formula  case  method  remark  log10 of the rate of crossing the barrier in s⁻¹ (from the gas at 1 Torr, per free site, 400 °C)  log10 of the rate of crossing the barrier in s⁻¹ (from the gas at 1 Torr, per free site, 600 °C)  log10 of the rate of crossing the barrier in s⁻¹ (from the gas at 1 Torr, per free site, 800 °C)  log10 of the rate of crossing the barrier in s⁻¹ (from the gas at 1 Torr, per free site, 1000 °C)  log10 of the rate constant of crossing the barrier in s⁻¹ (from the adsorbed state, 400 °C)  log10 of the rate constant of crossing the barrier in s⁻¹ (from the adsorbed state, 600 °C)
otherwise H-terminated Si(001)-(2×1) with rebonded SB steps  reaction Si2H6(g) → SiH3* + SiH3* (dissociative adsorption; SiH3 goes to the Si atom and SiH3 to the Ge atom) at two neighbouring rebonded atoms at a step's foot (bare Si and bare Ge), 4.73 nm² cell  transition-state theory on r2SCAN+rVV10  this method missed its lab check on barriers  2.6  2.5  2.5  2.5  9.5  10.1